orthorhombic Sn5STe4 [#44] was studied in r²SCAN, where its cell volume per atom equals 31.7 Å^3/atom.